{"compound": "LaCoN3 (lanthanum cobalt nitride)", "space_group": "C2/m", "system": "substitutional iron on the cobalt site, 12.5% Fe substitution", "method": "r²SCAN+rVV10", "net spin moment of the cell [μB]": 1, "largest spin moment on one atom [μB]": 1.615}
{"compound": "Pt5NiGeSi2", "space_group": "C2", "system": "neutral silicon-on-germanium antisite defect, 36-atom supercell, elemental reference states", "method": "r²SCAN+SOC", "remark": "doubtful: it includes the strain energy of another functional's geometry", "formation energy [eV]": -0.87}